DFT results

Task: estimate the DFT-HSE06 result for AuMg3Zn2 [Amm2].
Answer: bulk modulus 63 GPa